- amorphous WO$_{3}$ surface (4.1 OH nm⁻²) representing the native oxide on W compared with the amorphous SiO$_{2}$ surface (4.1 OH nm⁻²), initial uptake of dimethylbis(methylcyclopentadienyl)hafnium with no inhibitor, P$_{prec}$ = 10 Pa: transition-state theory on r²SCAN+rVV10 (no better than guessing on published processes) (remark: this method missed its lab check on sticking probabilities; first steps on ideal surfaces, not a film's selectivity; one patch of a glass that a learned potential made; the slab has a lower form; this approach missed its lab check on selectivity) log10 of the uptake rate on oxidised W over that on SiO2 (150 °C) 0.7, log10 of the uptake rate on oxidised W over that on SiO2 (250 °C) 1.6, log10 of the uptake rate on oxidised W over that on SiO2 (350 °C) 1.9
- diamond cubic silicon, substitutional Ge atom adjacent to a substitutional Zn atom, charge -1, spin 1/2, about Cs symmetry, nucleus: Si with 4 Si at 2.35 to 2.36 Å, 5.97 Å from the atom with the most spin: PBEsol on HSE06 geometries (remark: sensitive to the k-mesh; the isotropic part lacks core polarization) isotropic ²⁹Si hyperfine coupling a -8.33 MHz, axial ²⁹Si hyperfine coupling b (A∥ = a + 2b) -3.37 MHz
- gaseous WBr5⁻, triplet, anion of: tungsten pentabromide: ωB97X-D3(BJ) zero-point energy 0.112 eV, lowest harmonic wavenumber 47 cm-1, highest harmonic wavenumber 284 cm-1
- gas-phase electron–NbCl$_{5}$ collision process yielding the NbCl$_{4}$⁺ fragment ion, a neutral Cl atom and 2 free electrons: PBE0-D3(BJ)//ωB97X-D3(BJ) (remark: not checked against measurements) thermochemical threshold energy at 0 K 10.66 eV
- wurtzite GaN (space group P63mc), vacancy of Ga next to a vacancy of N, charge -1, spin 1/2, about C1 symmetry, nucleus: N with 3 Ga at 1.92 to 1.93 Å, with the most spin: HSE06 isotropic ¹⁴N hyperfine coupling a 37.1 MHz, axial ¹⁴N hyperfine coupling b (A∥ = a + 2b) 38.5 MHz, quadrupole coupling eQVzz/h of ¹⁴N 4.21 MHz, field-gradient asymmetry η 0.04, net spin on the atom (in its Voronoi cell) 0.847 electrons, net s spin on the atom (in its PAW sphere) 0.024 electrons
- polar o-Hf$_{0.5}$Zr$_{0.5}$O$_{2}$ co-doped on the cation sublattice with In (12.5%) and Nb (12.5%), σ = 0, Hf$_{12}$Zr$_{12}$In$_{4}$Nb$_{4}$O$_{64}$ SQS (one configuration), monodomain, direction 1 = longest axis, direction 3 = +P defined from the fluorite structure: LDA (remark: not checked against measurements) elastic constant C11 364 GPa, elastic constant C22 383 GPa, elastic constant C33 364 GPa, elastic constant C23 132 GPa, elastic constant C13 112 GPa, elastic constant C12 151 GPa
- amorphous phase of In-Ga-Zn-O with 1:2:1 cation stoichiometry, O atom (bonded to 3 Ga; to 1 In and 2 Ga without the defect; 4.00 Å from the defect) at an O vacancy holding one H (charge +1; as H on metal; the missing O was bonded to 3 In and 1 Ga; nearest metals In at 1.9 Å, In at 2.5 Å, In at 2.6 Å, Ga at 2.7 Å and Zn at 3.0 Å): r²SCAN (remark: not checked against measurements; a learned potential made the glass; includes a lasting rearrangement of the glass; without the cell's charged background, about 0.2 eV higher per unit of positive charge; with the core hole its sign may differ) initial-state O 1s binding-energy shift (relative to its element's mean in the defect-free film) -0.02 eV, initial-state O 1s binding-energy shift (relative to the same atom without the defect) -0.20 eV
- bare Ru(0001), reaction Hf(OtBu)4 → C16H35HfO4* + H* (by C-H scission; Hf(OtBu)4 = tetrakis(tert-butoxo)hafnium) at a full inhibitor layer of butylphosphonic acid (bound by BuPO3H2 → PC4H10O3* + ½ H2; 5.7 per nm²), less one molecule per cell,, 1.57 nm² cell, gas at 10 Pa: transition-state theory on optB88-vdW//r²SCAN+rVV10 (remark: not checked against measurements; from a constrained structure, not a true saddle; the reference layer relaxed to a lower form; with estimated vibrations) Arrhenius activation energy of the reaction from the adsorbed state (250 °C) 3.89 eV, log10 of the rate constant of the reaction from the adsorbed state in s⁻¹ (250 °C) -26.2, log10 of the reaction probability per collision (250 °C) -36.5
- amorphous In-Zn mixed oxide with a molar In-to-Zn ratio of 2:1, O atom (bonded to 3 In and 1 Zn; 3.28 Å from the defect) at interstitial H (charge +1; as a hydroxyl; nearest metals In at 2.6 Å, Zn at 2.6 Å, In at 2.7 Å, In at 3.1 Å and In at 3.2 Å): HSE06 on r²SCAN geometries (remark: such values missed their lab check; a learned potential made the glass; includes a lasting rearrangement of the glass) quadrupole coupling C_Q of ¹⁷O 3.55 MHz
- the gas-phase reaction Ru(C6H6) + Si(OH)(NH2)3 → RuH(OSi(NH2)3)(C6H6), second reactant: a molecular model of a silanol on nitride; surface modeled: silicon nitride: ωB97X-V Hirshfeld charge on the Ru in the first reactant 0.20 e
- Cl on O's site in amorphous In-Ga-Zn oxide (In:Ga:Zn = 2:1:2), at an O site originally bonded to Zn at 1.88 Å, Ga at 2.07 Å, In at 2.16 Å, In at 2.34 Å, Fermi level at the conduction band minimum, against ½Cl2 and ½O2: HSE06 (remark: a learned potential made the glass; not checked against measurements; one site in one model) formation energy (charge +1) 1.97 eV, formation energy (charge -1) 3.13 eV
- hydrogenated amorphous silicon carbide (a-SiC:H, 42 at.% H, Si$_{40}$C$_{44}$H$_{60}$ cell), one HCl molecule: r²SCAN+rVV10 (remark: not checked against measurements; the glass is a bond-switching model; for the intact gas, which may also react with the glass; in some cells a lower path may be missing, or the gas reacts beyond the saddle) barrier to permeation (highest point of the easiest path through the glass, relative to the free gas, median over 5 cells) 2.15 eV, barrier to permeation with zero-point energy (highest point of the easiest path through the glass, relative to the free gas, median over 5 cells) 2.22 eV, barrier to diffusion (highest point of the easiest path through the glass, relative to the lowest site, median over 5 cells) 2.17 eV, barrier to diffusion with zero-point energy (highest point of the easiest path through the glass, relative to the lowest site, median over 5 cells) 2.16 eV